{"formula": "Li3YBi2", "sg": "P-3m1", "xc": "HSE06+SOC", "intrinsic carrier conc. (T = 300 K) [cm⁻³]": 1.2e+20, "intrinsic carrier conc. (T = 600 K) [cm⁻³]": 1.4e+20, "intrinsic carrier conc. (T = 900 K) [cm⁻³]": 1.8e+20}